DFT results

reaction Ti(CH3)Cl3(g) + 4 Al(CH3)3(g) + 7/2 H2(g) → TiAl(s) + 3 Al(CH3)2Cl(g) + 7 CH4(g)
functional: rev-vdW-DF2
remark: this method missed its lab check, putting depositions too far uphill
reaction energy (electronic): -5.50 eV
reaction free energy at 200 °C with each gas at 1 bar: -5.22 eV
reaction free energy at 300 °C with each gas at 1 bar: -5.29 eV
reaction free energy at 400 °C with each gas at 1 bar: -5.34 eV

gaseous AlMe2(O2CH), name: (formato)dimethylaluminium
functional: ωB97X-D3(BJ)
zero point energy (ZPE): 2.625 eV

bilayer α-In2Se3 with AcBbA BcCaB stacking (tetrahedral sides facing each other), anions in capital letters, lowest plane first, electric field D/ε0 applied along the stacking axis, positive bottom to top, atoms not allowed to move
functional: HSE06 on r2SCAN+rVV10 geometries
remark: not checked against measurements
out-of-plane electronic polarisability per unit area over ε_0 (gradient of the potential step against field): 16.70 Å

NHNH(a) → 2 NH(a) over Mo(321)
functional: harmonic transition-state theory on rev-vdW-DF2
remark: this method missed its lab check on barriers
log₁₀ of the forward rate constant k_f (s⁻¹) at 200 °C: 11.8
log₁₀ of the forward rate constant k_f (s⁻¹) at 300 °C: 12.1
log₁₀ of the forward rate constant k_f (s⁻¹) at 400 °C: 12.2
log10(k_rev/s⁻¹) at 300 °C, per site at unit coverages: -9.6
log10 γ at 300 °C, γ = reaction probability per gas-surface collision: 0.0